Computed values

1. bare Co(0001) slab, As atom (bonded to 3 H, and to Co of the surface) of intact adsorbed AsH3, coverage 1.19 per nm²: RPBE ΔSCF on r2SCAN+rVV10 geometries (remark: its lab check passed, but had no case like this; its calibration, in a metal, may not carry over; at best metastable, as a reacted form is lower) As 3d5/2 core-level binding energy relative to EF (calibrated against one experimental peak) 42.44 eV